DFT results

compound  symmetry  functional  remark  net magnetic moment [μB per atom]
Sn₂Ag₂Sr  I4/mmm  r²SCAN+rVV10  -  0.00
Sn₆PtBa₂  Amm2  r²SCAN+rVV10  -  0.00
Tl3DySe3  P21/m  r2SCAN  4f moments left out  0.00
GaSc₂Te  Cmcm  r2SCAN  -  0.00
ScNb2Al4  I4/mmm  r2SCAN  -  0.00
ordered Cd₀.₈Zn₀.₂Te  I-4  r2SCAN  -  0.00
HgSrNa  P4/nmm  r²SCAN+rVV10  -  0.00
Y₃As₂S  Immm  r2SCAN  -  0.00
GaMgAgSe₃  C222₁  HSE06  -  0.00
GeMoO₂  R-3m  vdW-DF-cx  -  0.00
Rh₄Mg₃B₂  P2/m  r2SCAN  -  0.00
Bi₂Sr₃O  Cmcm  r2SCAN  -  0.00